Crystal; Method; n-type barrier height [eV]
Au(001) on top of MgF2(110) (rutile structure); r²SCAN+rVV10 with HSE06 band edges; 3.35